Simulation summary

When an iron interstitial defect in alpha-quartz SiO<sub>2</sub> in P3<sub>2</sub>21, No. 154 (charge +2, spin 2, about C1 symmetry, nucleus: Fe with 5 O at 2.00 to 2.31 Å, part of the defect and with the most spin) is calculated with hybrid DFT (HSE06) (remark: transition-metal guests' couplings missed their lab check; the orbital term is left out, and may be large), the isotropic ⁵⁷Fe hyperfine coupling a is -16.7 MHz and the axial ⁵⁷Fe hyperfine coupling b (A∥ = a + 2b) is 5.75 MHz.

When HiPr-amd adsorbed on Co/Si-terminated CoSi2(110) (HiPr-amd: N,N'-diisopropylacetamidine) is calculated with rev-vdW-DF2, the shortest bond from adsorbate C to surface Si is 1.94 Å, the shortest bond from adsorbate N to surface Si is 1.79 Å, the shortest bond from adsorbate N to surface Co is 2.13 Å, the longest C-C bond length within the adsorbate is 1.53 Å and the longest C-N bond length within the adsorbate is 1.56 Å.

When the gas-phase dissociative ionization e⁻ + AlMe2Et → AlMeEt⁺ + CH3 + 2 e⁻ is calculated with B2GP-PLYP-D3(BJ)//ωB97X-D3(BJ) (remark: not checked against measurements), the thermochemical threshold energy at 0 K is 9.47 eV.

When the reaction N-H* + MoCl5 → N-MoCl4* + HCl at a full inhibitor layer of butanoic acid (bound by nPrCOOH + NH2* → C4H7O2* + NH3; 4.3 per nm²), less one molecule per cell, on amorphous Si3N4 with 4.3 NH2 and 4.3 NH per nm² (1.16 nm² cell) is calculated with HSE06-D3(BJ)//r2SCAN+rVV10 (remark: not checked against measurements; its edge-sharing tetrahedra may be unusually reactive; one patch of a glass that a learned potential made; the separated products may be too high; the slab has a lower form), the reaction energy (from the separated reactants to the separated products) is 0.62 eV.

We ran DFT (r2SCAN) on Si on B's site in BN in F-43m (charge +1, atom: B with 4 N at 1.54 to 1.57 Å, 2.6 Å from the defect) and found that its Bader charge of B (ground state) is 2.20 e and its change in the Bader charge of B (from the perfect crystal) is 0.01 e.

When the reaction HF(g) → HF(surface, split or whole) on hydroxylated α-Al2O3(0001), with 15.3 bridging OH per nm², after adsorbing 2.9 HF per nm² (1.37 nm² cell) is calculated with RPBE//r2SCAN+rVV10 (remark: not checked against measurements; a rebuilt layer, which a real surface needn't reach), the mean reaction energy (from zero up to this coverage) is -1.08 eV and the mean reaction energy (from 1.5 per nm² up to this coverage) is -1.09 eV.

We ran binary-encounter-Bethe (BEB) theory on Hartree-Fock orbitals with an ωB97M-V threshold on gaseous Si(OH)(OMe)2 (name: hydroxodimethoxosilicon) (remark: not checked against measurements) and found that its total electron-impact ionization cross section at 50 eV is 11.4 Å², its total electron-impact ionization cross section at 70 eV is 12.5 Å², its total electron-impact ionization cross section at 100 eV is 12.6 Å², its total electron-impact ionization cross section at 200 eV is 10.5 Å², its total electron-impact ionization cross section at 500 eV is 6.36 Å² and its total electron-impact ionization cross section at 1000 eV is 3.90 Å².

When Gd-doped polar orthorhombic ZrO<sub>2</sub> (Pca2₁) with Gd on 6.25% of cation sites and charge-compensating vacancies on 1.56% of O sites ((001) film at +2% biaxial strain, one quasi-random Zr30Gd2O63 cell, single domain, axis 1 the long one and 3 along the polarization as counted from fluorite) is calculated with DFT (LDA) (remark: not checked against measurements), the piezoelectric constant e33 is -1.98 C/m², the piezoelectric constant e31 is -1.47 C/m², the piezoelectric constant e32 is -1.60 C/m², the piezoelectric constant e15 is -0.22 C/m² and the piezoelectric constant e24 is 0.72 C/m².

When the reaction [Cu(OH)(H2O)5]⁺ ⇌ [Cu(OH)2(H2O)3] + H2O + H⁺ in aqueous solution is calculated with ωB97M-V/SMD//B3LYP-D4 with 12 explicit outer waters (remark: this method missed its lab check; the method's mean absolute error on like measurements is 1.6 log units), the pKa at 25 °C is 8.7 and the standard Gibbs energy of reaction at 25 °C is 49.5 kJ/mol.

We ran scalar-relativistic LDA on an isolated neutral Fe–Cu atom pair (lowest electronic state found, classical scattering by the repulsive part of the potential, by centre-of-mass energy) (remark: not checked against measurements) and found that its momentum-transfer cross section (at 100 eV) is 3.22 Å², its momentum-transfer cross section (at 300 eV) is 2.00 Å², its momentum-transfer cross section (at 1000 eV) is 1.06 Å² and its momentum-transfer cross section (at 3000 eV) is 0.565 Å².

When Mg migration by the vacancy mechanism in CuAl2 in I4/mcm (on Al's site, paired with a vacancy of Al) is calculated with PBEsol on r2SCAN geometries (remark: not checked against measurements), the solute-vacancy binding energy (positive if they attract) is 0.55 eV.

We ran rev-vdW-DF2 on an ordered monolayer of the thiol C2H6S (R-SH → RS* + H*, R = ethyl, H* on a surface anion) on bare Cu2O(111) (4.84 molecules per nm², 3 per cell) (remark: this kind of calculation missed its lab check; a non-stoichiometric surface may be more stable; the molecules pull a cation off the surface, and may etch it) and found that its monolayer thickness (from the uncoated surface's top atom to the molecules', not counting H) is 3.5 Å.

We ran r2SCAN + T-matrix and Boltzmann transport on a tin dopant on a carbon site in 4H-SiC in P6<sub>3</sub>mc, No. 186 (4H polytype, hexagonal (h) C site, neutral, 1e20 defects/cm³, averaged over directions) (remark: this method missed its lab check) and found that its lattice thermal conductivity at 300 K (free paths limited by boundaries to 20 nm) is 23.7 W/(m K), its lattice thermal conductivity at 300 K (free paths limited by boundaries to 100 nm) is 48.2 W/(m K) and its lattice thermal conductivity at 300 K (free paths limited by boundaries to 1000 nm) is 76.4 W/(m K).

When a zirconium dopant on a germanium site in hexagonal GeO<sub>2</sub> is calculated with DD-RSH-CAM (remark: less sure for a partly filled d or f shell; a charge may not be stable; the carriers may be the host's own; the host's gap may be too wide), the transition level above valence band (+2/+1) is 2.17 eV and the transition level below conduction band (+2/+1) is 6.50 eV.

When the band of the antisymmetric Si-H stretch of SiH2 bonded to Ge and Si (mixed with the Si-H stretch of SiH2 bonded to Si; one mode per cell) at the reacting site after the step Si2H6(g) → Si2H5* + H* (at the two atoms of one dimer (bare Si and bare Ge)) on pristine Si(001)(2×1) (2.4 nm² cell) is calculated with DFT (PBEsol) (remark: not checked against measurements; the product may have lower forms; rough, from few k-points), the infrared intensity (per cell, summed over both in-plane directions) is 17 km/mol.

We ran HSEsol on a titanium dopant on a hafnium site in monoclinic HfO<sub>2</sub> in P2<sub>1</sub>/c, No. 14 (in its lowest form at each charge) (remark: not checked against measurements) and found that its transition level above valence band (0/-1) is 3.88 eV, its pressure coefficient of the transition level's height above the valence band (0/-1) is 32 meV/GPa and its pressure coefficient of the transition level's depth below the conduction band (0/-1) is -21 meV/GPa.

We ran r2SCAN+rVV10 on the short-circuited Ru(0001)/Pca2_1-Hf<sub>0.5</sub>Zr<sub>0.5</sub>O<sub>2</sub>(111)/Ru(0001) heterostructure (6 cation planes thick, ordered alloy, hcp Ru strained to fit the film, abrupt single-domain model, polarization counted from cubic fluorite, with 1/2 O added and 1/2 H added for each outermost cation at its top interface, polarized away from the top interface, at the interface that the polarization points away from) (remark: not checked against measurements) and found that its distance from the film's outermost cations to the electrode's first plane is 3.46 Å, its buckling of the electrode's first plane is 0.30 Å, its Bader charge of the nearer half of the electrode is 4.44 e/nm², its mean Bader charge of the film's outermost H is 0.21 e, its mean Bader charge of the film's outermost O is -1.21 e and its greatest height of the film's H beyond its outermost cations is 2.41 Å.

When a surface O atom (bonded to 4 In; 1.9 Å below the surface's top heavy atom; one of 9 alike) of surface-hydroxylated bixbyite-structured In<sub>2</sub>O<sub>3</sub>(111) bearing 3.4 bridge-bonded OH per nm² is calculated with PBEsol ΔSCF on r2SCAN+rVV10 geometries, the core-level O 1s binding energy (from the vacuum level, calibrated to one measured line) is 534.19 eV and the core-level O 1s binding-energy shift (relative to the substrate's own line) is 0.14 eV.

When the [011]-oriented step edge on the (100) face of Ir in Fm-3m, No. 225 (unreconstructed, one layer high, from the vicinal (7 -1 1) surface with terraces 9.5 Å wide) is calculated with RPBE on rescaled PBEsol geometries (remark: such dipoles came out smaller than the few measured ones), the step dipole moment per period (positive if it lowers the work function) is 0.118 D.

When Me3Al on the unpassivated AlN(10-10) surface (coverage 1.08 per nm², reacted: split into AlC2H6 (on Al and N) and CH3 (on Al), 1 Al-C bond opened) is calculated with rev-vdW-DF2//r2SCAN+rVV10 (remark: not checked against measurements; counts from the monomer, though the vapour can be largely dimers; other products may be lower), the reactive adsorption energy from the gas (negative if exothermic) is -3.17 eV.

When the gas-phase ion-pair formation e⁻ + Cu(OH)(Me-amd) → Cu(OH)⁻ + Me-amd⁺ (rearranged) + e⁻ (Me-amd: N,N'-dimethylacetamidinato) is calculated with r2SCAN-D4//ωB97X-D3(BJ) (remark: not checked against measurements), the thermochemical threshold energy at 0 K is 10.05 eV.

When an N vacancy with added 2 H near the interface of SiO2 on GaN(1-100) (0.5 Å into the GaN from interface 1) is calculated with DFT (r2SCAN) (remark: one site in one model; the defect moves or rebonds away from this site; this method missed its lab check), the Ga-H bond length (charge state +1) is 1.540 Å, the harmonic Ga-H stretch wavenumber (charge state +1) is 2020 cm-1, the anharmonic Ga-H stretch wavenumber (charge state +1) is 1959 cm-1, the harmonic Ga-D stretch wavenumber (charge state +1) is 1439 cm-1 and the anharmonic Ga-D stretch wavenumber (charge state +1) is 1408 cm-1.

We ran harmonic transition-state theory on r2SCAN+rVV10//rev-vdW-DF2 on the reaction Si(CH3)3(N(CH3)2)* → Si(CH3)2(N(CH3)2)* + CH3* on W(110) (remark: the same calculation in rev-vdW-DF2 missed its lab check on barriers) and found that its log10 of the forward rate constant in s⁻¹ (200 °C) is 6.6, its log10 of the forward rate constant in s⁻¹ (300 °C) is 7.4, its log10 of the forward rate constant in s⁻¹ (400 °C) is 8.0, its log10 of the backward rate constant in s⁻¹ (300 °C, per site at unit coverages) is -7.4 and its log10 of the reaction probability per collision from the gas (300 °C) is -0.1.

When Be-doped rock-salt MgO (4 Be replacing Mg in 16 formula units) (one quasi-random cell, (111) film at +2% biaxial strain, space group P1) is calculated with DD-PBE0 on r2SCAN+rVV10 geometries (remark: not checked against measurements; for one orientation of the dopants), the calculated band gap is 7.57 eV.

We ran transition-state theory on HSE06-D3(BJ)//r2SCAN+rVV10 (no better than guessing on published processes) on the initial uptake of SiH4 with no inhibitor on adsorbate-free Si(100) with dimers buckled in a p(2×2) pattern relative to a-Al<sub>2</sub>O<sub>3</sub> (OH coverage 7.2 nm⁻²) (precursor at 10 Pa) (remark: r2SCAN+rVV10 missed its lab check on sticking probabilities; first steps on ideal surfaces, not a film's selectivity; one patch of a glass that a learned potential made; the slab has a lower form; this approach missed its lab check on selectivity; uptake on Al2O3 is rough) and found that its log10 of the uptake rate on bare Si over that on Al2O3 (400 °C) is 4.6, its log10 of the uptake rate on bare Si over that on Al2O3 (500 °C) is 4.0 and its log10 of the uptake rate on bare Si over that on Al2O3 (600 °C) is 2.7.

When the gas-phase dissociative ionization e⁻ + PH2(NHMe) → PH(NHMe)⁺ + H + 2 e⁻ is calculated with B2GP-PLYP-D3(BJ)//ωB97X-D3(BJ) (remark: not checked against measurements), the thermochemical threshold energy at 0 K is 10.03 eV.

We ran LAK on r2SCAN geometries on a Ga atom (neighbours O at 1.85, 1.91 and 1.92 Å; nearest metal Ga at 3.11 Å; 1.71 Å from the defect) with the most spin in its sphere at an O vacancy (charge +1; the missing O was bonded to 1 In, 2 Ga and 1 Zn; nearest metals Ga at 1.7 Å, Zn at 2.2 Å, In at 2.6 Å, Ga at 2.8 Å and Ga at 3.1 Å) in amorphous In-Ga-Zn oxide (In:Ga:Zn = 1:3:6) (remark: not checked against measurements; a learned potential made the glass; the isotropic part lacks core polarization; this form is never the stable one in HSE06) and found that its isotropic ⁶⁹Ga hyperfine coupling is 2383 MHz, its principal ⁶⁹Ga hyperfine value (smallest in size) is 2317 MHz, its principal ⁶⁹Ga hyperfine value (middle in size) is 2320 MHz and its principal ⁶⁹Ga hyperfine value (largest in size) is 2512 MHz.

When an isolated neutral In–I atom pair (lowest electronic state found, spin-unrestricted) is calculated with scalar-relativistic LDA (remark: unlike r2SCAN's), the net number of unpaired spins (0.6 Å apart) is 2.

We ran r2SCAN+rVV10 on Ru grown pseudomorphically on Pd(110) (remark: this method missed its lab check on wetting; the slab's magnetism may be an artefact) and found that its energy per atom to bury the first monolayer under the substrate's top layer is -0.39 eV.

We ran DFT (PBEsol) on NaCl-type Al<sub>0.75</sub>Sc<sub>0.25</sub>N with Gd substituting 4.17% of the cations (stress-free, one quasi-random Al34Sc12Gd2N48 cell) (remark: the same calculation in r2SCAN+rVV10 missed its lab check) and found that its energy relative to the wurtzite phase is 129.8 meV per formula unit.

We ran LAK on r2SCAN geometries on a Ga atom (bonded to 5 O at 1.85 to 2.07 Å) in amorphous In-Ga-Zn oxide (In:Ga:Zn = 2:2:1) (defect-free, quenched sample 3) (remark: such values missed their lab check; a learned potential made the glass) and found that its quadrupole coupling C_Q of ⁷¹Ga is -15.5 MHz.

When ZnO (P63mc) with Ca on 2.78% of the Zn sites (1.2×10²¹ cm⁻³) (periodic array of neutral dopants, at the undoped r2SCAN lattice, no spin-orbit coupling) is calculated with TASK on r2SCAN geometries (remark: not checked against measurements), the dopant scattering potential for electrons (rms matrix element times cell volume, between states 0.60 Å⁻¹ apart and 1.05 eV from the band edge) is 52 eV Å³.